DFT results

Crystal & Symmetry & Theory & Result \\
\hline
TlPbBr3 & R3c & r2SCAN+rVV10 & in-plane (ab) electron effective mass 0.86 mₑ; conduction-band effective mass along c 1.6 mₑ \\
Ac$_3$AuO$_6$ & P2/m & r2SCAN meta-GGA & electron m* (∥ b) 0.70 mₑ; electron mass 16° off the a-axis 1.5 mₑ; electron effective mass at 16° from c* 5.1 mₑ \\
alpha-ZnP$_2$O$_6$ & - & r2SCAN meta-GGA & electron effective mass m$_e$* at 8° from c 0.49 mₑ; m$_e$* perpendicular to that axis 0.47 mₑ \\
Tl$_2$BaPuBr$_8$ & P2/m & r2SCAN+rVV10 & electron m* (∥ b) 49 mₑ \\
Nb$_3$O$_2$Cl$_5$ & Pnnm & r2SCAN meta-GGA & electron effective mass along a 1.3 mₑ; conduction-band effective mass along c 7.9 mₑ; electron m* (∥ b) 45 mₑ \\
C$_6$H$_4$Br$_2$ & P2$_1$/c & r2SCAN+rVV10 & electron m* (∥ b) 1.7 mₑ; conduction-band effective mass 15° off the bc-plane normal 2.9 mₑ; electron effective mass m$_e$* at 15° from c 5.3 mₑ \\
VBr$_3$ & C2/c & r2SCAN+U+rVV10 & electron m* (∥ b) 22 mₑ \\
MnAu2F8 & P-1 & r2SCAN+U+rVV10 & electron effective mass at 5° from [01$\bar{1}$] 1.6 mₑ; electron mass 3° off the a-axis 5.4 mₑ \\
BaSn(SO$_4$)$_2$ & P$\bar{3}$ & r2SCAN meta-GGA & in-plane (ab) electron effective mass 1.4 mₑ; conduction-band effective mass along c 12 mₑ \\
Sm$_2$ThS$_5$ & Pnma & r2SCAN meta-GGA & electron m* (∥ b) 0.56 mₑ; electron effective mass along a 0.72 mₑ; conduction-band effective mass along c 1.2 mₑ \\
Mn$_3$WO$_6$ & R3 & r2SCAN+U & in-plane (ab) electron effective mass 1.4 mₑ; conduction-band effective mass along c 3.9 mₑ \\
RbBrO$_3$ & R3m & r2SCAN meta-GGA & in-plane (ab) electron effective mass 0.89 mₑ; conduction-band effective mass along c 0.85 mₑ \\
GdInTe$_2$ & R$\bar{3}$m & r2SCAN+rVV10 & in-plane (ab) electron effective mass 0.46 mₑ; conduction-band effective mass along c 4.2 mₑ \\
FeI3Cl4 & Imm2 & r2SCAN+U+rVV10 & electron m* (∥ b) 0.91 mₑ; conduction-band effective mass along c 4.0 mₑ; electron effective mass along a 15 mₑ \\
CsRbGeSe$_3$ & C2/m & r2SCAN+rVV10 & electron effective mass at 17° from [101] 0.92 mₑ; electron m* (∥ b) 0.99 mₑ; electron effective mass at 4° from [10$\bar{1}$] 2.5 mₑ \\
Rb5As2Br2 & Cmce & r2SCAN+rVV10 & electron m* (∥ b) 1.3 mₑ; conduction-band effective mass along c 1.3 mₑ \\